Computed values

| crystal | space group | theory | result |
|---|---|---|---|
| InSe2O5F | C2221 | DFT (r2SCAN) | 5s-projected electron count per In site in the occupied bands 0.5; centre of gravity of the occupied In 5s states with respect to the top of the valence band -5.66 eV; 5p-projected electron count per In site in the occupied bands 0.7; centre of gravity of the occupied In 5p states with respect to the top of the valence band -4.16 eV; 4p-projected electron count per Se site in the occupied bands 2.1; centre of gravity of the occupied Se 4p states with respect to the top of the valence band -4.65 eV |
| Cu-Ga compound CuGa5 | P21/m | DFT (r2SCAN) | reflectivity (450 nm) 76 %; reflectivity (550 nm) 73 %; reflectivity (633 nm) 70 %; reflectivity (650 nm) 70 % |
| Pd8SbTe2 | C2/m | DFT (r2SCAN) | real permittivity ε′ at 633 nm -4.7; imaginary part of the dielectric constant at a wavelength of 633 nm 17 |
| Cu2CoF8 (copper cobalt fluoride) | P-1 | r²SCAN+U+rVV10 | formation energy from the elements -1.8 eV/atom |